{"formula": "Ge in place of Si at the interface of TiSi(001) on Si(111)", "case": "1.95×10¹⁴ per cm²", "xc": "r2SCAN", "remark": "the contact is strongly strained; an idealized interface; this method failed its lab check", "energy at the Si site in bulk TiSi relative to the main interface site [eV]": 0.31}